First-principles data

reaction MoO2(acac)2(g) + 1/3 H2O(g) → Mo(s) + 19/3 CO(g) + 11/3 CH4(g), acac: acetylacetonate by CCSD(T) with measured sublimation enthalpies → ΔHr at 298 K 3.12 eV
the reaction AlH2(iPr-amd)* → AlH2* + iPr-amd* on Al-terminated NiAl(100), iPr-amd: N,N'-diisopropylacetamidinate by optB88-vdW//rev-vdW-DF2 (remark: the same calculation in rev-vdW-DF2 missed its lab check; the barrier may be far too high, as the path may not begin at the reactant's lowest pose) → intrinsic activation energy of the surface step, from the adsorbed reactant 0.62 eV, transition-state energy referenced to the vapor-phase reactant -2.54 eV
gas-phase ion-pair formation e⁻ + W(CO)4(NCMe) → W(CO)3(NCMe)⁻ (rearranged) + CO⁺ + e⁻, NCMe: acetonitrile by r2SCAN-D4//ωB97X-D3(BJ) (remark: not checked against measurements) → reaction threshold energy from thermochemistry at 0 K 13.66 eV
low-density amorphous InGaZnO4 (5.53 g/cm³), O atom (of a hydroxyl; neighbours In at 2.13 Å (which has 6 O), In at 2.13 Å (5 O); H at 0.972 Å; 0.97 Å from the defect) at interstitial H (charge +1; as a hydroxyl; nearest metals In at 2.6 Å, In at 2.7 Å, Zn at 2.8 Å, Zn at 3.0 Å and In at 3.1 Å), 1 eV broadening, energy scale calibrated to ZnO's measured peak by LAK with a full core hole on r2SCAN geometries (remark: not checked against measurements; a learned potential made the glass) → O K-edge XANES peak height (absolute cross section, peak 1 of 2) 1.76 Mb, σ_abs at O K-edge peak 2 of 2 0.85 Mb
otherwise clean Si(001)-(2×1) surface whose top layer is Ge, reaction SiHCl* → SiH* + Cl* (decomposition of an adsorbed fragment; the group's Cl moves to a surface Ge atom that is two bonds from its site) bridging the two atoms of one dimer (Ge and Ge), 2.36 nm² cell by HSE06-D3(BJ)//r2SCAN+rVV10 (remark: not checked against measurements; other bonds change too) → reaction energy 0.52 eV
α-quartz SiO2(0001) with 9.7 F per nm², after adsorption of 1.4 HF per nm², removal of one surface atom as SiF4(g), 1.44 nm² cell by rev-vdW-DF2//r2SCAN+rVV10 (remark: not checked against measurements; a rebuilt layer, which a real surface needn't reach; an upper bound) → minimum removal energy over the sites sampled, any ligands coming from the surface 1.91 eV
diamond cubic Si in Fd-3m, No. 227, Ga(Si)-Au(Si), net spin 2 μB at charge 0 and 1 μB at charge -1 by r2SCAN + one-dimensional multiphonon theory with HSE06 coupling (remark: the spin is unsure; from an extrapolated curve; other routes probably dominate; such values missed their lab check badly, and real capture can be far faster) → σn(T = 300 K) for direct multiphonon capture of an electron at a defect of charge 0 5.1e-19 cm²
a free-standing (101) film of 6 cation layers cut from polar orthorhombic (Pca21) HfO2, polar axis c, with 3 H2O taken up on each face and 1 × (H⁺ taken off on the positive face and H⁺ added on the negative face) per 36 Å² cell by LDA on r2SCAN+rVV10 geometries (remark: not checked against measurements; the bare film is only metastable) → change in total energy per cell when the adsorbate-free film takes up H2O (negative if stabilizing) -12.082 eV
hexagonal AlV2C in P6_3/mmc, No. 194, vacancy-mediated migration of Ca, on Al's site, paired with a vacancy of Al by PBEsol on r2SCAN geometries (remark: the same calculation in r2SCAN missed its lab check; an upper bound) → diffusion activation energy at constant vacancy concentration 0.59 eV
sapphire (Al2O3), O(i)-Ga(Al), charge -1, spin 1/2, about C1 symmetry, nucleus: Al with 6 O at 1.84 to 2.04 Å, 2.73 Å from the atom with the most spin by DD-PBE0 on HSE06 geometries (remark: this charge is never the stable one) → ²⁷Al CQ -7.47 MHz, net spin within the atom's Voronoi cell -0.006 electrons
first transition state in the aqueous cleavage of the B-O bond of B(OH)F-OSi(OH)3 (a cluster model of borosilicate glass) by HF with HCl, 3 further explicit waters, etchant at 1 mol/L, its parts already together, associative path; at this point: B-F forms and H transfer by ωB97M-V/SMD//B3LYP-D4 → WBI of the B–O bond to the leaving group 0.92, net atomic charge of the boron centre from intrinsic atomic orbitals 1.02 e, IAO charge on the leaving O -0.88 e, forming-bond B–F Wiberg index 0.24
clean (001) surface of Si0.25Ge0.75, 2×1-reconstructed, band of the Si-B stretch of BH2 bonded to Si (one mode per cell) at the reacting site after the step BH3(g) → BH2* + H* (at the two atoms of one dimer (bare Si and bare Si)), 2.5 nm² cell by rev-vdW-DF2 (remark: not checked against measurements; the product may have lower forms) → infrared intensity per cell for polarization perpendicular to the surface 0.7 km/mol